Computed values

According to HSE06, a Si DB (N_3 back-bonds) with added F near the Si$_3$N$_4$/GaN(1-100) interface (4.5 Å from interface 1 on the amorphous Si$_3$N$_4$ side) (remark: one site in one model; the site was built around H, so may be tight; a lower structure may be missing; not checked against measurements) has a fluorine binding energy relative to the interstitial 4.7 Å inside amorphous Si$_3$N$_4$, with the Fermi level at the GaN valence band maximum (positive if bound) of 2.21 eV, an E$_B$ for F relative to F_i 4.7 Å into a-Si$_3$N$_4$ (E$_F$ at GaN midgap, E$_B$ > 0 bound) of 2.21 eV and an energy gained by binding F, relative to interstitial F 4.7 Å into a-Si$_3$N$_4$, for E$_F$ at the GaN conduction-band edge of 2.21 eV.